Computed values

With LDA, we obtain for a (101)-oriented Ti$_4$Ru$_5$Sn surface (space group P4/mmm, tetragonal) (film thickness 9.0 Å) (remark: doubtful: it includes the strain energy of another functional's geometry) a surface energy σ of 2.93 J/m^2.

Calculations on a (100)-oriented LaZnNiGe$_2$ surface (space group I$\bar{4}$m2, tetragonal) (film thickness 8.3 Å) with r2SCAN yield a work function of 3.87 eV.